{"formula": "rutile stannic oxide", "sg": "#136", "case": "chromium-on-tin substitution, charge +2, spin 1, about C2v symmetry, nucleus: Sn with 6 O at 2.02 to 2.24 Å, 3.58 Å from the atom with the most spin, mean of 2 alike", "xc": "HSE06", "remark": "the isotropic part lacks core polarization", "smallest-magnitude principal value of the ¹¹⁹Sn hyperfine tensor [MHz]": -26.2, "intermediate-magnitude principal value of the ¹¹⁹Sn hyperfine tensor [MHz]": -26.2, "largest-magnitude principal value of the ¹¹⁹Sn hyperfine tensor [MHz]": -28.8}